## diffusion of the Al self-interstitial along the coincidence interface of NiAl(110) with Si-terminated 3C-SiC(111), matched at 10:14 surface cells, rotated by 10.9°, SiC strained by 1.4% and -0.6%
DFT-PBEsol results
remark: the same calculation in r2SCAN missed its lab check; an idealized interface; the defect's lowest form includes an antisite, and might come apart; a path might leave an antisite behind; may depend on the cell's width
migration energy along [001]: 1.80 eV
lowest-direction migration energy relative to bulk: 1.05 eV
migration barrier in the easiest direction minus the bulk's, plus the segregation energy: -2.69 eV

## α-cristobalite SiO2(101) with 4.9 Si-H per nm², reaction Si-H* + BuSH → Si-SBu* + H2 (BuSH = butanethiol), 1.63 nm² cell, gas at 10 Pa
transition-state theory on HSE06-D3(BJ)//r²SCAN+rVV10 results
remark: r2SCAN+rVV10 missed its lab check on sticking probabilities
lg(r_net / s⁻¹) per site, competing pathways excluded, T = 150 °C: -19.0
lg(r_net / s⁻¹) per site, competing pathways excluded, T = 250 °C: -15.5
lg(r_net / s⁻¹) per site, competing pathways excluded, T = 350 °C: -13.2
lg(r_net / s⁻¹) per site, competing pathways excluded, T = 450 °C: -11.4

## ZrO2, o-phase, Pbca, antipolar, clamped to the polar phase's (111) plane at -1% biaxial strain, in its own lowest orientation
DFT-PBEsol results
remark: not checked against measurements
shortest axis of the pseudocubic unit cell: 5.012 Å
bpc (apc ≤ bpc ≤ cpc): 5.054 Å
long-axis lattice parameter of the pseudocubic cell: 5.231 Å

## gas-phase dissociative electron attachment e⁻ + VO(OMe)2 → VO(OMe) + OCH3⁻
CCSD(T)//ωB97X-D3(BJ) results
remark: not checked against measurements; some of this molecule's thresholds have a large triples correction
reaction threshold energy from thermochemistry at 0 K: 3.12 eV

## the aqueous cleavage of the Si-O bond of Si(OH)3-OH by HF, 3 further explicit waters, etchant at 1 mol/L, associative path
B3LYP-D4/C-PCM results
remark: this method missed its lab check
Gibbs free energy rise ΔG (25 °C, between the two barrier-defining points of ωB97M-V): 66.6 kJ mol⁻¹

## the aqueous cleavage of the Si-Ge bond of SiH2(GeH3)-GeH3 (a cluster model of SiGe) by HF2⁻ with NH4⁺, 3 further explicit waters, etchant at 1 mol/L, its parts already together, associative path
LC-ωPBE-D3(BJ)/SMD//B3LYP-D4 results
remark: this method missed its lab check; rough, as its top isn't a saddle; ωB97M-V's barriers for Ge and SiGe are far above those from measured etch rates
Gibbs energy of activation at 25 °C taken as the largest increase from the reactants or any preceding minimum: 107.0 kJ mol⁻¹
log10 of the Eyring rate constant per bond (s⁻¹) at 25 °C and 1 M preassociated etchant: -6.0

## clean Ge(001)-2×1, strained by +1.5% in its plane, reaction SiHCl3(g) → SiHCl2* + Cl* (dissociative adsorption; the two halves go to facing atoms of two dimer rows) at whichever two nearby dimer atoms give the lowest path (bare Ge and bare Ge), 2.64 nm² cell
transition-state theory on r²SCAN+rVV10 results
remark: this method missed its lab check on barriers
log10 of the reaction rate per free site in s⁻¹ from the gas at 1 Torr and 300 °C: 4.0
log10 of the reaction rate per free site in s⁻¹ from the gas at 1 Torr and 400 °C: 3.5
log10 of the reaction rate per free site in s⁻¹ from the gas at 1 Torr and 500 °C: 3.2
log10 of the surface reaction rate constant in s⁻¹, starting from the adsorbed state, at 300 °C: 11.4
log10 of the surface reaction rate constant in s⁻¹, starting from the adsorbed state, at 400 °C: 11.5
log10 of the surface reaction rate constant in s⁻¹, starting from the adsorbed state, at 500 °C: 11.5

## substrate-free Hf0.5Zr0.5O2 film with a thickness of 6 cation layers, cut parallel to the (100) plane of the polar Pca21 crystal, polar axis c, Hf and Zr in alternate planes, with 1 HF taken up on each face per 26 Å² cell
r²SCAN+rVV10 results
remark: not checked against measurements
cation interlayer distance d_1,2, counted from the positive polar face: 2.634 Å
cation interlayer distance d_2,3, counted from the positive polar face: 2.632 Å
cation interlayer distance d_3,4, counted from the positive polar face: 2.631 Å
cation interlayer distance d_4,5, counted from the positive polar face: 2.633 Å
cation interlayer distance d_5,6, counted from the positive polar face: 2.633 Å

## the reaction CH3CH2CH2C* → CH3CH2CHC* + H* on Sc/Si-terminated ScSi(010) (axes c < a < b)
optB88-vdW//rev-vdW-DF2 results
remark: the same calculation in rev-vdW-DF2 missed its lab check; the program warned about an electronic state
activation barrier relative to the adsorbed reactant: 0.70 eV

## Rh ad-cluster of 5 atoms on Ru(0001), lowest form found, unreacted with the surface
r²SCAN+rVV10 results
remark: this method missed its lab check; the program warned about an electronic state
Eb/n relative to isolated adatoms (positive = attractive): 0.43 eV
E_f/atom, referenced to the bulk metal: 0.45 eV
mean adsorption energy per atom relative to free atoms (positive = exothermic): 5.34 eV
fragmentation energy into adsorbed clusters of 3 and 2 atoms: 0.99 eV

## NiSi2(111) surface reaction SiCl2N(C(CH3)(NCH(CH3)2))(CH(CH3)2) → iPr-amd + SiCl2 (Si termination, all species adsorbed), iPr-amd: N,N'-diisopropylacetamidinate
rev-vdW-DF2 results
stretched N-Si bond length in the TS geometry (bond breaking): 2.66 Å
imaginary frequency of the transition state (magnitude, rigid slab): 83 cm-1
Bader charge on the adsorbate in the transition state (net): -0.73 e
ZPE correction to the forward barrier: -0.05 eV

## gaseous PFBr⁺, singlet, cation of: bromofluorophosphorus
ωB97X-D3(BJ) results
charge on the P atom from Hirshfeld population analysis (HPA): 0.68 e
charge on the F atom from Hirshfeld population analysis (HPA): 0.00 e
charge on the Br atom from Hirshfeld population analysis (HPA): 0.32 e

## the gas-phase dissociative electron attachment e⁻ + GaMe2(SiH3) → GaMe(SiH3) + CH3⁻
B2GP-PLYP-D3(BJ)//ωB97X-D3(BJ) results
remark: not checked against measurements
reaction threshold energy from thermochemistry at 0 K: 3.13 eV

## otherwise H-passivated Si(001)-2×1 surface, reaction SiH3* + H* → SiH2* + H2(g) (elimination from an adsorbed fragment; the group's H leaves with the other site's H, and its Si atom bonds to that site) at neighbouring atoms of two dimers in one row (Si-SiH3 and Si-H), 2.36 nm² cell
ωB97M-V//r²SCAN+rVV10 results
remark: not checked against measurements
activation energy: 3.51 eV
Ea,rev (from adsorbed products): 2.17 eV

## second transition state in the aqueous oxidation of the Ge-Si bond of GeH(OH)2-SiH3 (a cluster model of SiGe) by H2O2, 3 further explicit waters, etchant at 1 mol/L, multistep oxidation; at this point: Ge-Si breaks and H transfer
B3LYP-D4/C-PCM results
interatomic distance r(Ge-Si) for the bond to the departing group: 2.545 Å
magnitude of the imaginary frequency ν‡: 160 cm-1

## gaseous Si(NMe2)(OMe)2, name: (dimethylamido)dimethoxosilicon
binary-encounter-Bethe (BEB) theory on Hartree-Fock orbitals with an ωB97M-V threshold results
remark: not checked against measurements
total electron-impact ionization cross section Q_ion(50 eV): 17.2 Å²
total electron-impact ionization cross section Q_ion(70 eV): 18.6 Å²
total electron-impact ionization cross section Q_ion(100 eV): 18.4 Å²
total electron-impact ionization cross section Q_ion(200 eV): 15.0 Å²
total electron-impact ionization cross section Q_ion(500 eV): 8.92 Å²
total electron-impact ionization cross section Q_ion(1000 eV): 5.44 Å²

## an SnS-type monolayer of GeS, at +2% biaxial strain, uniform polarization reversal at fixed lattice
DFT (LDA) results
remark: not checked against measurements
energy barrier ΔE for ferroelectric switching: 100.62 meV per 4-atom cell

## pristine iridium (111) substrate, P atom (in ClP; bonded to Cl, and to 3 Ir of the surface) of reacted PCl3 (split into ClP (on Ir) and 2 × Cl (on Ir)), coverage 0.98 per nm²
r²SCAN+rVV10 results
remark: other products may be lower
d_P-Cl: 2.03 Å
min. P-Ir bond length (to surface): 2.23 Å
length of the longest bond from phosphorus to surface iridium: 2.24 Å
height relative to the topmost heavy atom of the surface before adsorption: 1.6 Å

## rutile tin dioxide, substitutional Fe impurity at the Sn site (Fe_{Sn}), charge +1, spin 3/2, about D2h symmetry, nucleus: Sn with 6 O at 2.06 to 2.08 Å, 5.74 Å from the atom with the most spin, mean of 8 alike
DD-PBE0 on HSE06 geometries results
remark: the ground state is unsure
integrated spin magnetization in the atom's Voronoi volume: 0.000 electrons

## reduced-density amorphous InGaZnO4 (ρ = 4.75 g cm⁻³), Zn atom (bonded to 3 O; 3.79 Å from the defect) at an O vacancy holding one H (charge -1; as H on metal; the missing O was bonded to 1 In, 1 Ga and 1 Zn; nearest metals In at 1.7 Å, Zn at 1.8 Å, Ga at 2.3 Å, In at 3.7 Å and In at 4.2 Å)
DFT-r2SCAN results
remark: such values missed their lab check; a learned potential made the glass; metals trap two of the electrons, and in HSE06 such forms are almost never as stable as charge +1
C_Q(⁶⁷Zn): -51.2 MHz
asymmetry parameter of the nuclear quadrupole interaction: 0.61

## TaOI + O⁻ channel of DEA to gaseous TaO2I
B2GP-PLYP-D3(BJ)//ωB97X-D3(BJ) results
remark: not checked against measurements; a ground state's spin is unsure
reaction threshold energy from thermochemistry at 0 K: 5.77 eV

## the aqueous equilibrium [WO2(OH)2(H2O)2] + C2H4O2 ⇌ [WO2(C2H4O2)(OH)2(H2O)] + H2O, ligand, in any protonation state: acetate
ωB97M-V/SMD//B3LYP-D4 with 12 explicit outer waters plus a DLPNO-CCSD(T) correction found without them results
remark: not checked against measurements, and ωB97M-V/SMD's mean absolute error on binding constants is 1.8 log units
log_10 K (25 °C): -1.7

## bare Mo(110) vs. amorphous Si3N4, NH2 and NH densities 4.3 and 4.3 nm⁻², initial uptake of MoCl5 after the inhibitor (dimethylamino)trimethylsilane (100 Pa; a layer with a one-molecule gap in each cell wherever it stays), precursor at 10 Pa
transition-state theory on optB88-vdW//r²SCAN+rVV10 (no better than guessing on published processes) results
remark: r2SCAN+rVV10 missed its lab check on sticking probabilities; first steps on ideal surfaces, not a film's selectivity; one patch of a glass that a learned potential made; the slab has a lower form; this approach missed its lab check on selectivity; uptake on Mo(110) may be too high; uptake on Si3N4 may be too high
log10 of the uptake rate ratio of Mo(110) to Si3N4 at 250 °C: 0.0
log10 of the uptake rate ratio of Mo(110) to Si3N4 at 400 °C: 0.0
log10 of the uptake rate ratio of Mo(110) to Si3N4 at 550 °C: 0.4

## splitting of CHC(C)C* into co-products CCC* and CH* on the (111) face of nickel
harmonic transition-state theory on rev-vdW-DF2 results
remark: this method missed its lab check on barriers
log₁₀ of the forward rate constant kf (s⁻¹) at 200 °C: 8.1
log₁₀ of the forward rate constant kf (s⁻¹) at 300 °C: 9.0
log₁₀ of the forward rate constant kf (s⁻¹) at 400 °C: 9.7
300 °C reverse rate constant per site at unit coverages, log10(k/s⁻¹): 4.2